Calculated properties

Q: What does harmonic transition-state theory on optB88-vdW//rev-vdW-DF2 give for the surface reaction CH2CCHCCH_ads → CH2CCH_ads + CHC_ads over Mo(111) (remark: the same calculation in rev-vdW-DF2 missed its lab check on barriers)?
A: The decadic logarithm of the forward rate coefficient in s⁻¹ at 200 °C is 7.2, the decadic logarithm of the forward rate coefficient in s⁻¹ at 300 °C is 8.3, the decadic logarithm of the forward rate coefficient in s⁻¹ at 400 °C is 9.1, the log10 kb (s⁻¹ per site, unit coverages) at 300 °C is -0.5 and the log10 of the reaction probability per incident gas molecule at 300 °C is 0.0.

Task: estimate the harmonic transition-state theory on optB88-vdW//rev-vdW-DF2 result for O* + NH* → N* + OH* on Ru(0001) (remark: the same calculation in rev-vdW-DF2 missed its lab check on barriers).
Answer: log10 of the forward rate coefficient in s⁻¹ per surface site at 200 °C, for unit coverages of the reactants -4.0, log10 of the forward rate coefficient in s⁻¹ per surface site at 300 °C, for unit coverages of the reactants -1.0, log10 of the forward rate coefficient in s⁻¹ per surface site at 400 °C, for unit coverages of the reactants 1.2 and log10 kb (s⁻¹ per site, unit coverages) at 300 °C 3.2

Task: estimate the harmonic transition-state theory on RPBE//rev-vdW-DF2 result for RhCl(CO)₂* dissociation into RhCl(CO)* and CO* on Rh(211) (remark: it probably has a faster way to split).
Answer: decadic logarithm of the forward rate coefficient in s⁻¹ at 200 °C 12.5, decadic logarithm of the forward rate coefficient in s⁻¹ at 300 °C 12.5, decadic logarithm of the forward rate coefficient in s⁻¹ at 400 °C 12.5, log10 kb (s⁻¹ per site, unit coverages) at 300 °C 7.6 and log10 of the reaction probability per incident gas molecule at 300 °C 0.0